Calculations on the gas-phase dissociation TiEtCl2⁺ → TiEtCl + Cl⁺ with ωB97M-V//ωB97X-D3(BJ) (remark: not checked against measurements) yield a dissociation energy at 0 K of 10.03 eV.

Calculations on the gas-phase dissociation SeMeBr⁺ → SeMe⁺ + Br with ωB97M-V//ωB97X-D3(BJ) (remark: not checked against measurements) yield a dissociation energy at 0 K of 2.30 eV.

Calculations on the gas-phase dissociation Bi(NH2)3⁻ → Bi(NH2)2 + NH2⁻ with ωB97M-V//ωB97X-D3(BJ) (remark: not checked against measurements; the ion is at best metastable; a dipole-bound anion wouldn't show in this basis) yield a dissociation energy at 0 K of 1.78 eV.

Calculations on the gas-phase dissociation Zn(OH)(dmap)⁺ (rearranged) → Zn(OH) + dmap⁺ (rearranged) (dmap: 1-dimethylamino-2-propoxo) with ωB97M-V//ωB97X-D3(BJ) (remark: not checked against measurements) yield a dissociation energy at 0 K of 1.04 eV.

With ωB97M-V//ωB97X-D3(BJ), we obtain for the gas-phase dissociation Si(O)MeCl⁻ → Si(O)Me + Cl⁻ (remark: not checked against measurements) a dissociation energy at 0 K of 1.99 eV.

Calculations on the gas-phase reaction BrNO⁻ (weakly bound complex) → NO + Br⁻ with ωB97M-V//ωB97X-D3(BJ) (remark: not checked against measurements) yield a dissociation energy at 0 K of 0.15 eV.

Calculations on the gas-phase dissociation SiMe3(vinyl)⁺ → SiMe2(vinyl) + CH3⁺ with ωB97M-V//ωB97X-D3(BJ) (remark: not checked against measurements) yield a dissociation energy at 0 K of 4.59 eV.

With ωB97M-V//ωB97X-D3(BJ), we obtain for the gas-phase dissociation Ni(CO)3(PF3)⁺ → Ni(CO)3⁺ + PF3 (remark: not checked against measurements; far from the other functionals; the double hybrid and the other functionals disagree) a dissociation energy at 0 K of 0.72 eV.

With ωB97M-V//ωB97X-D3(BJ), we obtain for the gas-phase dissociation GaMe2(O2CH)⁻ (rearranged) → GaMe(O2CH)⁻ + CH3 (remark: not checked against measurements) a dissociation energy at 0 K of 1.68 eV.

Calculations on the reaction SnH₂(OH)₂⁺(g) → SnH₂(OH)⁺(g) + OH(g) with ωB97M-V//ωB97X-D3(BJ) (remark: not checked against measurements) yield a dissociation energy at 0 K of 1.24 eV.

With ωB97M-V//ωB97X-D3(BJ), we obtain for the gas-phase dissociation C2F⁻ → C2 + F⁻ (parent molecule: fluoroethynyl radical) (remark: not checked against measurements; unsure, as CCSD(T) disagrees) a dissociation energy at 0 K of 4.84 eV.

Calculations on the dissociation of gaseous TeH(NCO)⁻ into TeH⁻ and NCO with ωB97M-V//ωB97X-D3(BJ) (remark: not checked against measurements) yield a dissociation energy at 0 K of 2.01 eV.

With ωB97M-V//ωB97X-D3(BJ), we obtain for the gas-phase dissociation CF3CF2CHF2⁻ (much stretched) → CHF2CFCF3⁻ + F (parent molecule: 1,1,1,2,2,3,3-heptafluoropropane) (remark: not checked against measurements; the ion is at best metastable) a dissociation energy at 0 K of 2.43 eV.

With ωB97M-V//ωB97X-D3(BJ), we obtain for the gas-phase dissociation InMe(NEtMe)⁺ → InMe + NEtMe⁺ (rearranged) (remark: not checked against measurements) a dissociation energy at 0 K of 0.34 eV.

With ωB97M-V//ωB97X-D3(BJ), we obtain for the gas-phase dissociation Ir(thd)(CO)⁻ → Ir(thd)⁻ + CO (thd: 2,2,6,6-tetramethyl-3,5-heptanedionato) (remark: not checked against measurements; far from the other functionals; a ground state's spin is unsure) a dissociation energy at 0 K of 3.92 eV.

With ωB97M-V//ωB97X-D3(BJ), we obtain for the dissociation of gaseous PH₂(CF₃)⁻ into PH₂ and CF₃⁻ (remark: not checked against measurements; the ion is at best metastable) a dissociation energy at 0 K of 0.68 eV.